Formula, Case, Method, Remark, s-projected atomic spin population (PAW sphere) [electrons], p component of the local spin magnetization in the PAW sphere [electrons], Local d spin magnetization in the PAW sphere [electrons]
melt-quenched amorphous InGaZnO4 (quench rate 3 K/ps), "Ga atom (neighbours O at 1.79, 1.84 and 1.84 Å; nearest metal Ga at 3.01 Å; 2.02 Å from the defect) with the most spin in its sphere at an O vacancy holding one H (charge 0; as H on metal; the missing O was bonded to 1 In, 1 Ga and 2 Zn; nearest metals Ga at 2.0 Å, In at 2.1 Å, Zn at 2.1 Å, Ga at 2.9 Å and Zn at 3.3 Å)", HSE06 on r2SCAN geometries, a learned potential made the glass; this form is never the stable one in HSE06, 0.064, 0.090, 0.012